First-principles data

one H2 molecule on free-standing graphene with a four-atom hole (one C and its three neighbours) by transition-state theory on rev-vdW-DF2 on r2SCAN+rVV10 geometries (remark: not checked against measurements; rough, by a factor of ten or more; no tunnelling) => log10 of the through-sheet barrier-crossing rate (s⁻¹ per pore, from the gas phase at 1 bar, 25 °C) -15.6, log10 of the through-sheet barrier-crossing rate (s⁻¹ per pore, from the gas phase at 1 bar, 400 °C) -3.3